When the point defect V_Hf in zircon-type HfSiO4 (+1 charge state, S = 1/2, symmetry close to C1) is calculated with HSE06 (remark: the state is in doubt), the net spin on all the Hf atoms is -0.01 electrons, the net spin on all the O atoms is 1.02 electrons and the net spin on all the Si atoms is -0.01 electrons. When the point defect S_O in m-HfO2 (+1 charge state, spin-1/2, at the O site with 3 Hf neighbors at an average distance of 2.08 Å, near-C1 symmetry) is calculated with r2SCAN on HSE06 geometries (remark: this charge is never the stable one), the net spin on all the Hf atoms is 0.02 electrons, the net spin on all the O atoms is 0.45 electrons and the net spin on all the S atoms is 0.53 electrons. We ran HSE06 on Ti on Hf's site in HfZrO4 (Pc) (polar orthorhombic phase, Hf and Zr in alternate (001) planes, charge +2, spin 1, about C1 symmetry) (remark: a lower, rearranged state exists) and found that its net spin on all the Hf atoms is -0.01 electrons, its net spin on all the O atoms is 2.10 electrons, its net spin on all the Ti atoms is -0.06 electrons and its net spin on all the Zr atoms is -0.04 electrons.